Computed values

We ran LAK on SrHF(101) surface (space group P4/nmm, tetragonal) (13.3 Å slab) and found that its electron affinity is 1.54 eV.
When the (100) surface plane of AgZnVO4 (silver zinc vanadium oxide) (space group I-4, tetragonal) (7.6 Å slab) is calculated with HISS, the electron affinity is 3.96 eV.
When the (010) surface of In3Al2N3P2 (space group Cm) (5.4 Å film) is calculated with optB88-vdW, the electron affinity is 4.48 eV.
When the (010) surface plane of BeHgZnTe3 (beryllium mercury zinc telluride) (space group Imm2, orthorhombic) (6.4 Å slab) is calculated with HSE06, the electron affinity is 3.61 eV.